compound, symmetry, case, theory, result
AlSiCN, "P3m1, no. 156", temperature: 300, r²SCAN, lattice thermal conductivity along [001] at 300 K obtained by solving the BTE with r2SCAN force constants 233.46 W/(m·K)
Fe3OF5, "Cmmm, no. 65", -, r²SCAN+U, E_form -2.38 eV per atom